Calculated properties

## HfZr5N6 (P2/m), biaxial ε∥ = +1.2%, (001) plane
PET-OMat-S (machine-learned potential) results
energy relative to the unstrained structure: 4.088 meV atom⁻¹
average in-plane normal stress (+ tensile, − compressive): 4.534 GPa

## ilmenite-type lithium metaarsenate (R-3), +1.6% (0001) biaxial strain, out-of-plane dimension fixed
PET-OMAD-S (machine-learned potential) results
energy relative to the unstrained structure: 5.919 meV atom⁻¹
average in-plane normal stress (+ tensile, − compressive): 5.926 GPa

## β1-trinickel silicide, biaxial ε∥ = +2.4%, (111) plane
GFN1-xTB (tight binding) results
energy relative to the unstrained structure: 4.275 meV atom⁻¹
average in-plane normal stress (+ tensile, − compressive): 1.528 GPa

## BiNb2SbS4 (P-3m1), -1% biaxial strain in the (0001) plane
PET-OMat-S (machine-learned potential) results
energy relative to the unstrained structure: 2.836 meV atom⁻¹
average in-plane normal stress (+ tensile, − compressive): -2.138 GPa